Calculated properties

When a neutral O vacancy in H6Cu3NiO6Cl2 (R-3m) (36-atom cell) is calculated with r²SCAN50 (remark: doubtful), the theoretical widest gap near the Fermi level is 3.996 eV.
We ran HSE on a neutral Ga antisite on the In site (Ga_In) (site 3 of 3) in In6GaP7 (No. 1) (28-atom cell) and found that its theoretical widest gap near the Fermi level is 1.466 eV and its theoretical gap between filled and empty levels is 1.466 eV.
We ran DFT-LDA on Ca2AgAuAs2 (P-6m2) and found that its density of states within about 0.2 eV of the Fermi level is 0.032 states/eV per atom.
We ran HSE on a double perovskite Ca2CrSbO6(010) slab (11.0 Å film) and found that its ionization energy is 6.05 eV.
When Sr2Ca3LaTe6 (No. 12) is calculated with GGA-PBEsol, the density of states within about 0.4 eV of the Fermi level is 0.276 states/eV per atom.
We ran r²SCAN on a Mo2IrNiGe2(001) slab (No. 115) (12.6 Å film) and found that its mean distance to the nearest neighbour is 2.553 Å, its distance between the film's outermost nuclei is 10.26 Å and its shortest distance between two atoms is 2.508 Å.
When a neutral Zn-on-Ir antisite in YIrZn4 (F-43m) (24-atom cell) is calculated with LAK, the theoretical gap between filled and empty levels is 0.000 eV.
We ran GGA-PBEsol on a (100)-oriented film of Na3CrO4 (about 10 Å thick (on the ordered crystal's own axes)) and found that its lattice constant a is 5.018 Å, its lattice constant b is 9.320 Å, its mean distance to the nearest neighbour is 1.907 Å and its height between the outermost atoms is 9.066 Å.
We ran LDA+U on Bi substituting for Ti in SrTiF6 (Fm-3m) (1 in 4) and found that its net spin moment of the cell is 1 μB and its largest spin moment on one atom is 0.232 μB.
We ran r²SCAN on a BaCuSi(11-20) slab (No. 187) (10.3 Å film) and found that its work function is 2.82 eV.
We ran r²SCAN+SOC on TiNb7 (No. 139) and found that its density of states within about 0.4 eV of the Fermi level is 1.463 states/eV per atom.
We ran r²SCAN on the (10-10) surface of YPt2Sn (P63/mmc) (3.9 Å film) and found that its work function is 3.84 eV.